DFT results

Crystal; Functional; Remark; Result
amorphous Ge36As28Te26S10; r2SCAN+rVV10; "a learned potential made the glass; this method failed its lab check; its conductivities tend to be low"; Allen-Feldman thermal conductivity (600 K) 0.175 W/(m K)
non-crystalline (In₂O₃)₀.₂₅₈(SiO₂)₀.₃₀₂(SnO₂)₀.₂₈₉(MgO)₀.₁₅₁; r2SCAN+rVV10; "a learned potential made the glass; this method failed its lab check; its conductivities tend to be low"; "Allen-Feldman thermal conductivity (100 K) 0.380 W/(m K); Allen-Feldman thermal conductivity (150 K) 0.503 W/(m K); Allen-Feldman thermal conductivity (200 K) 0.586 W/(m K); Allen-Feldman thermal conductivity (250 K) 0.643 W/(m K); Allen-Feldman thermal conductivity (400 K) 0.732 W/(m K); Allen-Feldman thermal conductivity (500 K) 0.760 W/(m K)"
amorphous Ge21Se68Te11; r2SCAN+rVV10; "a learned potential made the glass; this method failed its lab check; its conductivities tend to be low"; Allen-Feldman thermal conductivity (600 K) 0.136 W/(m K)
non-crystalline Si₈B₉C₇₈N₅ (at.%, 3.133 g/cm3); r2SCAN+rVV10; "a learned potential made the glass; the glass is under strong stress; this method failed its lab check; its conductivities tend to be low"; "Allen-Feldman thermal conductivity (100 K) 0.426 W/(m K); Allen-Feldman thermal conductivity (150 K) 0.804 W/(m K); Allen-Feldman thermal conductivity (200 K) 1.19 W/(m K); Allen-Feldman thermal conductivity (250 K) 1.54 W/(m K); Allen-Feldman thermal conductivity (400 K) 2.27 W/(m K); Allen-Feldman thermal conductivity (500 K) 2.56 W/(m K)"